Within transition-state theory on ωB97M-V//r2SCAN+rVV10, the etch step (*Si)3SiH + HF(g) + H2O(g) → (*Si)3SiF + H2(g) + H2O(g) (HF replacing H, with H2O as the proton's relay) on Si(111):H with one H per top Si (1.15 nm² cell) (remark: r2SCAN+rVV10 missed its lab check on barriers) is found to have a log10 of the kinetic constant in s⁻¹ for the adsorbed molecule passing over the barrier at 25 °C of -11.3, a log10 of the kinetic constant in s⁻¹ for the adsorbed molecule passing over the barrier at 250 °C of -2.0 and a log10 of the kinetic constant in s⁻¹ for the adsorbed molecule passing over the barrier at 600 °C of 2.8.